Simulation summary

Crystal; Symmetry; Case; Theory; Remark; Result
CoPtPd₂Si₅; #156; -3% strain applied along the [0001] axis; hybrid DFT (HSE06); -; "average DOS within approximately ±0.2 eV of the Fermi level 0.298 states/eV per atom; energy relative to the unstrained structure 5.248 meV/atom; uniaxial stress σ (positive in tension) -3.612 GPa"
BaEuAg2Cu2Ge4; C222; -1% uniaxial strain along [001]; HISS; -; "average DOS within approximately ±0.2 eV of the Fermi level 0.287 states/eV per atom; spin polarization near the Fermi level 0.93 %; maximum spin magnetic moment on a single atom 6.966 Bohr magnetons"
TaMo₅W₃; #44; -; SOGGA; -; average DOS within approximately ±0.2 eV of the Fermi level 0.450 states/eV per atom
NbAl₅; #155; -; DFT-PBEsol; -; "average DOS within approximately ±0.2 eV of the Fermi level 0.242 states/eV per atom; GH 84.96 GPa; Young's modulus E in the Hill approximation 203.2 GPa; elastic constant C11 201.7 GPa; elastic constant C12 52.15 GPa; elastic constant C13 58.96 GPa"
CrW₃C₂N₂; #156; -; hybrid DFT (HSE06); -; average DOS within approximately ±0.2 eV of the Fermi level 0.284 states/eV per atom
MnHgSSe; P3m1; -; DFT (LDA); not the ground state; "average DOS within approximately ±0.2 eV of the Fermi level 0.195 states/eV per atom; average band velocity magnitude at EF 1.947 10⁵ m/s; spin polarization near the Fermi level -35.06 %; maximum spin magnetic moment on a single atom 4.083 Bohr magnetons"
orthorhombic CrB; -; -; AM05; -; "average DOS within approximately ±0.2 eV of the Fermi level 0.667 states/eV per atom; average band velocity magnitude at EF 3.406 10⁵ m/s"
Ni₂AsI; #160; at p = 1.5 GPa; rev-vdW-DF2; -; "average DOS within approximately ±0.2 eV of the Fermi level 1.054 states/eV per atom; average band velocity magnitude at EF 2.818 10⁵ m/s"
Fe₅Sn; #164; -4.5% (0001) biaxial strain, out-of-plane dimension fixed; DFT (r2SCAN); -; "average DOS within approximately ±0.2 eV of the Fermi level 0.543 states/eV per atom; spin polarization near the Fermi level -35.23 %; maximum spin magnetic moment on a single atom 2.736 Bohr magnetons; energy relative to the unstrained structure 73.44 meV/atom; mean in-plane normal stress in the tension-positive convention -21.55 GPa"
RuB; P-6m2; +1.6% uniaxial strain along [11-20], other dimensions held; AM05; -; "average DOS within approximately ±0.2 eV of the Fermi level 0.301 states/eV per atom; average band velocity magnitude at EF 6.227 10⁵ m/s"
InGa₃N₂As₂; #156; -; DFT (r2SCAN); -; average DOS within approximately ±0.2 eV of the Fermi level 0.065 states/eV per atom
Y₃Pt; #63; at p = 6 GPa; DFT (LDA); -; average DOS within approximately ±0.2 eV of the Fermi level 1.154 states/eV per atom